First-principles data

Calculations on C12H8O2S (C2/c) (P = 0.5 GPa) with r2SCAN+D3(BJ) yield a conduction-band effective mass of 3.36 m₀.

Calculations on cinnabar CdTe (P3121) with B3PW91 (remark: doubtful) yield a calculated minimum vertical band gap of 1.338 eV. In experiments on CdTe (cubic, F-43m), the band gap is 1.44 eV (direct).